DFT results

[DFT (PBEsol)] AlCuMg (Imma): phonon-limited resistivity at 300 K = 6.9 μΩ cm